According to r²SCAN, an O atom (bonded to 2 In, 1 Ga and 1 Zn; 3.05 Å from the defect) at an O vacancy (charge +2; the missing O was bonded to 1 In and 2 Ga; nearest metals Ga at 2.2 Å, In at 2.5 Å, Ga at 2.7 Å, Ga at 3.2 Å and In at 3.7 Å) in amorphous InGaZnO4 (cooled at 3 K/ps) (remark: not checked against measurements; a learned potential made the glass; includes a lasting rearrangement of the glass; without the cell's charged background, about 0.2 eV higher per unit of positive charge; with the core hole its sign may differ) has an O 1s BE shift (initial state only) vs. mean O BE of the defect-free film of -0.05 eV and an initial-state ΔBE(O 1s) vs. the same atom without the defect of -0.11 eV.